* otherwise H-passivated Si(110) surface, reaction PH3(g) → PH2* + H* (dissociative adsorption; PH2 goes to the Si atom and H to the Ge atom) at two bonded surface atoms (bare Si and bare Ge), lateral cell area of 1.25 nm²: transition-state theory on RPBE//r2SCAN+rVV10 (remark: r2SCAN+rVV10 missed its lab check on barriers) common logarithm of the rate constant in s⁻¹ for the adsorbed reactant to cross the barrier at 800 °C 9.8
* anatase titanium dioxide, iron-on-titanium substitution (Fe_{Ti}), charge +1, spin 3/2, about D2d symmetry, nucleus: Ti with 6 O at 1.88 to 2.01 Å, 3.04 Å from the atom with the most spin, mean of 4 alike: DD-PBE0 on HSE06 geometries (remark: not checked against measurements; a lower, rearranged state exists) ⁴⁷Ti QCC 7.10 MHz
* tetragonal (P42/nmc) ZrO2 co-doped with La on 12.5% and Ce on 6.25% of the cation sites, with compensating vacancies on 3.12% of the O sites, relaxed lattice parameters and positions (zero stress), one Zr26La4Ce2O62 SQS, no configurational averaging: r²SCAN (remark: the same calculation in r2SCAN+rVV10 missed its lab check; the polar phase is strongly distorted; the tetragonal cell is distorted, and is tetragonal only on average) relative energy (polar Pca2_1 phase = 0) -17.7 meV per formula unit
* Si(100)-(2×1), with one H on each dimer atom, reaction Si-H* + MoO2Cl2 → Si-MoO2Cl* + HCl (ligand exchange on a hydrogen-ended surface), 1.18 nm² cell: transition-state theory on HSE06-D3(BJ)//r2SCAN+rVV10 with a ωB97M-V cluster correction (remark: not checked against measurements) log10 of the number of barrier crossings per second per free site from the gas at 1 Torr, 100 °C -10.8, log10 of the number of barrier crossings per second per free site from the gas at 1 Torr, 200 °C -8.3, log10 of the number of barrier crossings per second per free site from the gas at 1 Torr, 300 °C -6.6, log10 of the number of barrier crossings per second per free site from the gas at 1 Torr, 400 °C -5.4, common logarithm of the rate constant in s⁻¹ for the adsorbed reactant to cross the barrier at 100 °C -6.3, common logarithm of the rate constant in s⁻¹ for the adsorbed reactant to cross the barrier at 200 °C -2.2